Within r²SCAN+rVV10, the etch step I(g) → I (on its neighbour Ge), with the surface's Ge-Ge parted (the first reaction of I• near the Ge-Ge back bond of (*Ge)GeI3; once the site has reacted with 2 HI) on H-terminated Ge(111) with one H per top-layer Ge atom (surface unit cell of 1.25 nm²) (remark: its electronic state is in doubt; without the halogen atom's spin-orbit coupling) is found to have a change in zero-point energy from the separated reactants to the transition state of 0.00 eV and a ΔE_ZPE for the reaction, from isolated reactants to product of 0.01 eV. The reaction Al(CH3)3(g) → Al(CH3)2* + CH3* (dissociative adsorption; Al(CH3)2 goes to the Sb atom and CH3 to the Al atom) at two bonded surface atoms (bare Al and bare Sb) on clean AlSb(110) (1.61 nm² cell) was studied in RPBE//r²SCAN+rVV10 (remark: r2SCAN+rVV10 missed its lab check on barriers), where its Ea from the adsorbed state equals 0.00 eV, its ETS − E(separated reactants) equals -0.16 eV and its reverse barrier height Eb,rev equals 0.13 eV. A Zn atom (neighbours O at 1.95, 1.97, 2.01 and 2.03 Å; nearest metal Zn at 3.06 Å) in In-Zn-O in the amorphous phase (In:Zn at. ratio 1:2) (undefected host, quenched structure no. 6) was studied in DFT-r2SCAN (remark: not checked against measurements; a learned potential made the glass), where its initial-state Zn 1s binding energy relative to the average for zinc in the defect-free film equals 0.03 eV. An O atom (neighbours In at 2.04 Å (which has 6 O), In at 2.05 Å (5 O), In at 2.11 Å (6 O)) in amorphous 10:1:1 indium-gallium-zinc oxide (defect-free, melt-quenched sample 5, broadened by 1 eV, energy scale aligned to the experimental peak of ZnO) was studied in LAK with a full core hole on r²SCAN geometries (remark: not checked against measurements; a learned potential made the glass), where its O K-edge absorption cross section at the 1st of 3 peaks equals 0.97 Mb, its cross section at the 2nd of 3 maxima in the O K-edge NEXAFS equals 0.66 Mb and its O K-edge XANES peak cross-section (peak 3 of 3) equals 0.66 Mb. A vanadium dopant on a Ti site in anatase TiO₂ (charge 0, spin 1/2, about Cs symmetry, nucleus: Ti with 6 O at 1.90 to 1.99 Å, 3.77 Å from the atom with the most spin, mean of 2 alike) was studied in DFT-HSE06 (remark: not checked against measurements), where its nuclear quadrupole coupling constant CQ of ⁴⁷Ti equals 6.75 MHz and its ηQ equals 0.70. An O atom (bonded to 4 In; 2.93 Å from the defect) at an O vacancy (charge +2; the missing O was bonded to 2 In and 1 Ga; nearest metals Ga at 2.1 Å, In at 2.2 Å, In at 2.3 Å, In at 3.2 Å and Zn at 3.3 Å) in amorphous 3:1:1 indium-gallium-zinc oxide was studied in DFT-r2SCAN (remark: such values missed their lab check; a learned potential made the glass; includes a lasting rearrangement of the glass), where its ¹⁷O quadrupolar coupling constant C_Q equals 1.90 MHz and its asymmetry parameter η of the electric field gradient tensor equals 0.57. Within DFT (LDA), cerium-substituted tetragonal ZrO₂ (P42/nmc) with a cation doping level of 12.5% and sequential dopant filling of adjacent cation layers parallel to (100) of the ferroelectric phase (Zr₂₈Ce₄O₆₄ cell at its equilibrium lattice parameters) (remark: the same calculation in r2SCAN+rVV10 missed its lab check) is found to have a mean static dielectric constant at fixed strain of 40.0, a minimum principal static dielectric constant (clamped, constant strain) of 22.6, an intermediate principal static dielectric constant (strain-clamped) of 48.2 and a largest principal static dielectric constant at fixed strain of 49.3. A pair made of a Cl dopant on a C site and a Ga dopant on a Si site in 4H-SiC in #186 (4H, charge state +1, spin 1/2, hh configuration on C and Si sites, near-Cs symmetry) was studied in r²SCAN on HSE06 geometries, where its total carbon spin population equals 0.28 electrons, its total chlorine spin population equals 0.02 electrons, its total gallium spin population equals 0.00 electrons and its total silicon spin population equals 0.69 electrons. A substitutional Se atom in diamond (C) (+1 charge state with 1 unpaired e⁻) was studied in DFT-HSE06 (remark: from a small supercell, whose images affect the defect strongly), where its distance between Se and its nearest C neighbour equals 1.78 Å, its bond-stretching force constant k between Se and its nearest C neighbor equals 24.3 eV/Å², its selenium–carbon separation for the 2nd to 3rd closest neighbouring carbon atoms equals 1.78 Å, its bond-stretching force constant between selenium and each of its 2nd to 3rd closest carbon atoms equals 15.3 eV/Å², its distance between Se and its 4th closest C neighbour equals 1.83 Å and its Se–C stretching force constant for the 4th nearest C atom equals 15.1 eV/Å². Within rev-vdW-DF2, the band of the antisymmetric deformation of CH3 bonded to C (4 modes per cell) at the reacting site after the step O-H* + Ru(EtCp)(dmpd) → O-Ru(dmpd)* + EtCpH (dmpd = 2,4-dimethylpentadienyl) on α-cristobalite SiO2(101) with 4.9 single silanols per nm² (1.6 nm² cell) (remark: such values missed their lab check in r2SCAN+rVV10; the product may have lower forms) is found to have an intensity-weighted average harmonic wavenumber of 1427 cm^-1. The 84 O atoms in amorphous 1:3:6 indium-gallium-zinc oxide (undefected host, quenched structure no. 6) was studied in DFT-r2SCAN (remark: not checked against measurements; a learned potential made the glass), where its mean O 1s core-level binding-energy shift in the initial-state approximation for the 8 sites coordinated by 2 Ga and 1 Zn, referenced to the mean of all O sites equals 0.14 eV, its mean O 1s core-level binding-energy shift in the initial-state approximation for the 6 sites coordinated by 2 Ga and 2 Zn, referenced to the mean of all O sites equals 0.56 eV, its mean O 1s core-level binding-energy shift in the initial-state approximation for the 21 sites coordinated by 1 Ga and 2 Zn, referenced to the mean of all O sites equals -0.33 eV, its mean O 1s core-level binding-energy shift in the initial-state approximation for the 11 sites coordinated by 1 Ga and 3 Zn, referenced to the mean of all O sites equals 0.15 eV, its mean O 1s core-level binding-energy shift in the initial-state approximation for the 7 sites coordinated by 2 In and 2 Zn, referenced to the mean of all O sites equals 0.08 eV and its mean initial-state O 1s BE of the 3 atoms with a first shell of 1 In, 2 Ga and 1 Zn minus that of all O atoms equals 0.51 eV. Within r²SCAN + T-matrix and Boltzmann transport, an Au dopant on a Ge site in zinc-blende GeSi (ordered model, q = +1, n_def = 1×10²⁰ cm⁻³, T = 300 K, BTE-RTA without phonon-carrier scattering) (remark: this method missed its lab check on dopants that give free carriers; rough, as its electronic state depends on the k-points; the real, disordered material conducts heat much less well) is found to have a cut-off frequency below which phonon modes account for 50% of the lattice heat conduction of 3.1 THz and a MFP at the 50% point of the phonon thermal conductivity accumulation function of 35 nm.